{"compound": "monoclinic HfO₂", "space_group": "#14", "system": "pair made of a Sr-for-Hf substitution and a Nb-for-Hf substitution (Sr_Hf–Nb_Hf), 0 charge state, S = 1/2, symmetry close to C1", "method": "HSE", "remark": "this charge is never the stable one", "net spin on all the Hf atoms [electrons]": -0.03, "net spin on all the Nb atoms [electrons]": 0.00, "net spin on all the O atoms [electrons]": 1.01, "net spin on all the Sr atoms [electrons]": 0.02}
{"compound": "HfZrO₄", "space_group": "#7", "system": "pair made of an Y-for-Zr substitution and a Ti-for-Hf substitution (Y_Zr–Ti_Hf), polar orthorhombic polymorph, (001) planes occupied alternately by hafnium and zirconium, defect with net charge 0, electron spin 1/2 and symmetry close to C1", "method": "r2SCAN on HSE06 geometries", "remark": "a lower, rearranged state exists", "net spin on all the Hf atoms [electrons]": -0.01, "net spin on all the O atoms [electrons]": 1.06, "net spin on all the Ti atoms [electrons]": -0.04, "net spin on all the Y atoms [electrons]": 0.00, "net spin on all the Zr atoms [electrons]": -0.01}
{"compound": "HfSiO₄", "space_group": "#141", "system": "pair made of Si on the Hf site and a P-for-Si substitution (Si_Hf–P_Si), 0 charge state, S = 1/2, symmetry close to C1", "method": "r2SCAN on HSE06 geometries", "net spin on all the Hf atoms [electrons]": 0.01, "net spin on all the O atoms [electrons]": 0.35, "net spin on all the P atoms [electrons]": 0.00, "net spin on all the Si atoms [electrons]": 0.64}
{"compound": "monoclinic ZrO2", "space_group": "P21/c", "system": "Hf on Zr's site next to N on O's site, charge +2, spin 1/2, on the O site with 3 Zr at a mean 2.09 Å, about C1 symmetry", "method": "HSE", "net spin on all the Hf atoms [electrons]": 0.00, "net spin on all the N atoms [electrons]": 0.78, "net spin on all the O atoms [electrons]": 0.22, "net spin on all the Zr atoms [electrons]": 0.01}